{"compound": "AlOCl", "system": "Vac_O[0] in a sheet, 24-atom supercell, elemental reference states", "method": "MACE-MPA-0+D3(BJ) (machine-learned potential)", "defect formation energy [eV]": 7.19}
{"compound": "Sc4InGeC2", "space_group": "P-6m2", "system": "neutral C vacancy, 32-atom cell, from the pure elements", "method": "HSE", "remark": "doubtful: it includes the strain energy of another functional's geometry", "defect formation energy [eV]": 1.57}
{"compound": "Ti2SiAs3", "space_group": "P-4m2", "system": "Vac_As[0] (8-fold site), 48-atom supercell, elemental reference states", "method": "optB86b-vdW", "remark": "doubtful: it includes the strain energy of another functional's geometry", "defect formation energy [eV]": 1.37}
{"compound": "Ti2CuAl3", "space_group": "P3m1", "system": "Vac_Ti[0] (next to 6 Al and 6 Ti), 24-atom supercell, elemental reference states", "method": "GGA-PBEsol", "defect formation energy [eV]": 2.28}
{"compound": "SrAg2Te2", "space_group": "P-3m1", "system": "Sr_i[0], 45-atom supercell, elemental reference states", "method": "GGA-PBEsol", "remark": "doubtful", "defect formation energy [eV]": -0.03}
{"compound": "Hf4CN3", "space_group": "C2/m", "system": "Vac_C[0], 48-atom supercell, elemental reference states", "method": "PET-OMAD-S (machine-learned potential)", "defect formation energy [eV]": 2.20}
{"compound": "Sc2Ga2Al", "space_group": "P4/mbm", "system": "Al_Sc[0], 30-atom supercell, elemental reference states", "method": "GGA-PBEsol", "defect formation energy [eV]": 1.85}
{"compound": "MoPt2Si3", "space_group": "Pmc21", "system": "neutral Mo interstitial, 24-atom cell, from the pure elements", "method": "optB86b-vdW", "remark": "doubtful: it includes the strain energy of another functional's geometry", "defect formation energy [eV]": 4.41}